DFT results

At the r2SCAN meta-GGA level, Tl2RhNp3O12 in P1 shows a formation enthalpy of -2.3 eV atom⁻¹.